crystal; symmetry; functional; result
CoAl2; P4/mmm, No. 123; r2SCAN; "mean Bader basin volume (Co) 26.6 Å³; mean Bader basin volume (Al) 8.6 Å³"
Ba4P2O; Cmce; r²SCAN+rVV10; "mean Bader basin volume (Ba) 28.5 Å³; mean Bader basin volume (P) 44.9 Å³; mean Bader basin volume (O) 15.7 Å³"
RbAuI2Br6; P-1, No. 2; r²SCAN+rVV10; "mean Bader basin volume (Rb) 28.7 Å³; mean Bader basin volume (Au) 23.6 Å³; mean Bader basin volume (I) 43.3 Å³; mean Bader basin volume (Br) 36.2 Å³"
ZrNb5; Cmmm, No. 65; r2SCAN; "mean Bader basin volume (Zr) 16.1 Å³; mean Bader basin volume (Nb) 19.3 Å³"
BaTa6O16; Amm2, No. 38; r2SCAN; "mean Bader basin volume (Ba) 21.9 Å³; mean Bader basin volume (Ta) 9.1 Å³; mean Bader basin volume (O) 14.0 Å³"
Ti10BSb6; P-31m; r2SCAN; "mean Bader basin volume (Ti) 11.9 Å³; mean Bader basin volume (B) 15.9 Å³; mean Bader basin volume (Sb) 27.7 Å³"
Ca2BiS; R-3m, No. 166; r²SCAN+rVV10; "mean Bader basin volume (Ca) 14.3 Å³; mean Bader basin volume (Bi) 47.3 Å³; mean Bader basin volume (S) 33.8 Å³"
AlO(OH); Pmn21; r2SCAN; "mean Bader basin volume (Al) 3.2 Å³; mean Bader basin volume (O) 12.0 Å³; mean Bader basin volume (H) 1.1 Å³"
SrCuAlS3; P2_1/m, No. 11; r2SCAN; "mean Bader basin volume (Sr) 18.4 Å³; mean Bader basin volume (Cu) 11.7 Å³; mean Bader basin volume (Al) 5.0 Å³; mean Bader basin volume (S) 27.1 Å³"
C32H26Mn2N4O10; P-1, No. 2; r²SCAN+rVV10; "mean Bader basin volume (N) 13.4 Å³; mean Bader basin volume (H) 5.6 Å³; mean Bader basin volume (Mn) 11.2 Å³; mean Bader basin volume (C) 9.1 Å³; mean Bader basin volume (O) 16.8 Å³"
Ti6AuSb; Pm-3; r2SCAN; "mean Bader basin volume (Ti) 13.3 Å³; mean Bader basin volume (Au) 28.1 Å³; mean Bader basin volume (Sb) 28.0 Å³"
K3Mg2F7; I4/mmm, No. 139; r2SCAN; "mean Bader basin volume (K) 18.1 Å³; mean Bader basin volume (Mg) 4.4 Å³; mean Bader basin volume (F) 14.7 Å³"
Pd15Bi4Sb; P4/mmm, No. 123; r2SCAN; "mean Bader basin volume (Pd) 16.5 Å³; mean Bader basin volume (Bi) 19.0 Å³; mean Bader basin volume (Sb) 17.3 Å³"
Ba4AlBi8; Pmm2; r²SCAN+rVV10; "mean Bader basin volume (Ba) 29.0 Å³; mean Bader basin volume (Al) 16.5 Å³; mean Bader basin volume (Bi) 41.1 Å³"
GeO2; C2, No. 5; r2SCAN; "mean Bader basin volume (Ge) 8.0 Å³; mean Bader basin volume (O) 18.3 Å³"
Sr2Au6Si; Fm-3m, No. 225; r2SCAN; "mean Bader basin volume (Sr) 17.4 Å³; mean Bader basin volume (Au) 24.8 Å³; mean Bader basin volume (Si) 11.0 Å³"
CuInSn2Se5; Cmc2_1, No. 36; r²SCAN+rVV10; "mean Bader basin volume (Cu) 13.9 Å³; mean Bader basin volume (In) 18.6 Å³; mean Bader basin volume (Sn) 23.4 Å³; mean Bader basin volume (Se) 30.0 Å³"
HgSn3SbAs; P2_1/m, No. 11; r²SCAN+rVV10; "mean Bader basin volume (Hg) 28.1 Å³; mean Bader basin volume (Sn) 25.1 Å³; mean Bader basin volume (Sb) 28.7 Å³; mean Bader basin volume (As) 26.2 Å³"
HfI4; C2/c, No. 15; r²SCAN+rVV10; "mean Bader basin volume (Hf) 14.3 Å³; mean Bader basin volume (I) 46.8 Å³"
SrCuTeF; P4/nmm, No. 129; r2SCAN; "mean Bader basin volume (Sr) 17.7 Å³; mean Bader basin volume (Cu) 15.1 Å³; mean Bader basin volume (Te) 35.4 Å³; mean Bader basin volume (F) 14.5 Å³"
TiCoGe; P-62m, No. 189; r2SCAN; "mean Bader basin volume (Ti) 10.1 Å³; mean Bader basin volume (Co) 13.4 Å³; mean Bader basin volume (Ge) 17.5 Å³"
RbYSe4; P4/nbm, No. 125; r²SCAN+rVV10; "mean Bader basin volume (Rb) 28.6 Å³; mean Bader basin volume (Y) 15.0 Å³; mean Bader basin volume (Se) 30.7 Å³"
CaMgIn6; P-6m2, No. 187; r2SCAN; "mean Bader basin volume (Ca) 14.6 Å³; mean Bader basin volume (Mg) 9.1 Å³; mean Bader basin volume (In) 29.7 Å³"
Ba2CuO3; Immm, No. 71; r2SCAN; "mean Bader basin volume (Ba) 23.5 Å³; mean Bader basin volume (Cu) 12.8 Å³; mean Bader basin volume (O) 14.1 Å³"